DFT results

Mo3Si (trimolybdenum silicide) [Pm-3n], Pd-for-Si substitution by r2SCAN => partial charge on palladium from Bader analysis -0.98 e, local magnetic moment on Pd 0 Bohr magnetons, Ω_rel 3.4 Å³, nearest Pd–Mo separation 2.76 Å